β-Si3N4(0001) with 6.0 F and 6.0 NH per nm², ligand transfer F* + Hhfac → hfac* + HF, which hands hfac to a top Si atom (originally bonded to 3 N and 1 F), 1.50 nm² cell
functional: r2SCAN+rVV10
remark: the product has a lower form
length of the new O-Si bond in the product: 1.69 Å